{"compound": "a-Hf0.57Mg0.43Ox", "method": "r2SCAN", "remark": "a learned potential made the glass", "low-frequency dielectric constant": 16.0}
{"compound": "amorphous Ta66Zr20Lu14 oxide", "method": "r2SCAN", "remark": "a learned potential made the glass", "low-frequency dielectric constant": 18.5}
{"compound": "amorphous gallium aluminum oxide (Al/(Ga+Al) = 0.24)", "method": "r2SCAN", "remark": "a learned potential made the glass", "low-frequency dielectric constant": 10.6}
{"compound": "amorphous aluminum silicon oxynitride (Al0.74Si0.26O0.765N0.577)", "method": "r2SCAN", "remark": "a learned potential made the glass", "low-frequency dielectric constant": 8.72}
{"compound": "amorphous aluminum yttrium hafnium oxynitride (Al0.57Y0.33Hf0.1O0.759N0.527)", "method": "r2SCAN", "remark": "a learned potential made the glass", "low-frequency dielectric constant": 15.1}
{"compound": "amorphous Ta60La40 oxide", "method": "r2SCAN", "remark": "a learned potential made the glass", "low-frequency dielectric constant": 19.8}
{"compound": "a-Zn0.44Si0.23Sn0.22In0.11Ox", "method": "r2SCAN", "remark": "a learned potential made the glass", "low-frequency dielectric constant": 12.2}
{"compound": "amorphous Ge40S32Se28", "method": "r2SCAN", "remark": "a learned potential made the glass", "low-frequency dielectric constant": 12.6}
{"compound": "amorphous Zn79In13Mg8 oxide", "method": "r2SCAN", "remark": "a learned potential made the glass", "low-frequency dielectric constant": 11.6}
{"compound": "amorphous La66Al29Si5 oxide", "method": "r2SCAN", "remark": "a learned potential made the glass", "low-frequency dielectric constant": 19.6}
{"compound": "amorphous Ge33Te37Se20S10", "method": "r2SCAN", "remark": "a learned potential made the glass", "low-frequency dielectric constant": 16.2}
{"compound": "a-Al0.59Zr0.41Ox", "method": "r2SCAN", "remark": "a learned potential made the glass", "low-frequency dielectric constant": 15.2}
{"compound": "amorphous Si71P18Li11 oxide", "method": "r2SCAN", "remark": "a learned potential made the glass", "low-frequency dielectric constant": 4.26}
{"compound": "a-Al0.71Si0.29Ox", "method": "r2SCAN", "remark": "a learned potential made the glass", "low-frequency dielectric constant": 7.51}
{"compound": "amorphous hafnium lanthanum oxynitride (Hf0.61La0.39O0.921N0.589)", "method": "r2SCAN", "remark": "a learned potential made the glass", "low-frequency dielectric constant": 24.9}
{"compound": "amorphous aluminum zirconium oxynitride (Al0.79Zr0.21O1.07N0.357)", "method": "r2SCAN", "remark": "a learned potential made the glass", "low-frequency dielectric constant": 12.7}
{"compound": "amorphous Ta69Ti17W8Bi6 oxide", "method": "r2SCAN", "remark": "a learned potential made the glass", "low-frequency dielectric constant": 22.6}
{"compound": "glassy ITZO (Sn:Zn:In = 42:32:26)", "method": "r2SCAN", "remark": "a learned potential made the glass", "low-frequency dielectric constant": 14.1}
{"compound": "a-Hf0.39Al0.33Y0.28Ox", "method": "r2SCAN", "remark": "a learned potential made the glass", "low-frequency dielectric constant": 15.3}
{"compound": "amorphous La80Si20 oxide", "method": "r2SCAN", "remark": "a learned potential made the glass", "low-frequency dielectric constant": 22.4}
{"compound": "a-Ti0.29Nb0.26Ga0.23Pb0.22Ox", "method": "r2SCAN", "remark": "a learned potential made the glass", "low-frequency dielectric constant": 21.6}
{"compound": "a-Si0.46Al0.36Mg0.18Ox", "method": "r2SCAN", "remark": "a learned potential made the glass", "low-frequency dielectric constant": 6.28}
{"compound": "a-Ta0.6Sr0.4Ox", "method": "r2SCAN", "remark": "a learned potential made the glass", "low-frequency dielectric constant": 15.0}
{"compound": "a-Ta0.67Si0.33Ox", "method": "r2SCAN", "remark": "a learned potential made the glass", "low-frequency dielectric constant": 11.4}